Simulation summary

At the r2SCAN+rVV10 level, the barium calcium fluoride BaCa2F [Fd-3m] shows an electrons per atom (filled shells, Ba 5p) of 6.0, a band centre from the Fermi level (filled shells, Ba 5p) of -14.39 eV, an electrons per atom (filled shells, F 2p) of 5.8 and a band centre from the Fermi level (filled shells, F 2p) of -8.35 eV.